Computed values

We ran DFT (LDA) on RP-phase Sr$_{2}$TiO$_{4}$ co-doped with 2 K at the Sr site and 2 Ta at the Ti site per 4 f.u. (lowest arrangement found, stress-free, space group P4mm, the ideal Ruddlesden-Popper cell's axes a ≤ b) (remark: not checked against measurements; functionals disagree on whether it's polar; its symmetry isn't settled; includes local shifts around the defects) and found that its avg. Ti polar shift ∥ a is 0.000 Å, its site-averaged Ti polar displacement δ$_{b}$ is 0.000 Å and its mean polar displacement Δ_Ti along c is 0.028 Å.
We ran r2SCAN+rVV10 on the reaction [C2H2N3]* + HfCp(NMe2)3 → NMe2* + [C2H2N3]Hf(C5H5)(NMe2)2 (HfCp(NMe2)3 = (cyclopentadienyl)tris(dimethylamido)hafnium) at a full inhibitor layer of 1,2,4-triazole (bound by triazole + OH* → C2H2N3* + H2O; 3.4 per nm²), less one molecule per cell, on a-SiO$_{2}$ with an OH site density of 4.1 sites/nm² (1.45 nm² cell) (remark: an unconfirmed saddle; one patch of a glass that a learned potential made; the slab has a lower form) and found that its Bader net atomic charge of the reacting Si at the saddle point is 3.29 e and its Bader net atomic charge of the reacting Hf at the saddle point is 2.34 e.
We ran HSE06 ΔSCF on r2SCAN geometries on N at an interstitial site in monoclinic HfZrO$_{4}$ (Pc) (polar orthorhombic phase, Hf and Zr in alternate (001) planes, charge -3, on the O site with 2 Zr at 2.04 to 2.16 Å and 1 Hf at 2.13 Å, atom: N with 2 Hf at 2.07 to 2.14 Å, 2 Zr at 2.10 to 2.24 Å and 4 O at 2.32 to 2.53 Å, part of the defect) (remark: such values missed their lab check; metastable, as the same atoms form a lower defect) and found that its N 1s BE shift referenced to the nitrogen-on-oxygen defect with charge -1 is -0.60 eV.
When 3C-SiC:Bi (F-43m, [Bi] = 3.0×10²¹ cm⁻³, 6.25% of C sites) (periodic array of neutral dopants, at the undoped r2SCAN lattice, no spin-orbit coupling) is calculated with TASK on r2SCAN geometries (remark: not checked against measurements), the unfolded spectral weight at the Fermi level is 61 %, the proportion of the band's wavefunction weight on Bi sites at E = E$_{F}$ is 9.7 % and the projected weight of the undoped band on the atom to be replaced, at the Fermi surface is 1.6 %.